First-principles data

Task: estimate the PBE result for 3C-SiC:SV⁰ at ε = (+0.8, +0.8, 0)%.
Answer: zero-phonon line 0.6892 eV, HR parameter S 2.11 and linear Stark dipole along the z axis -1.90 D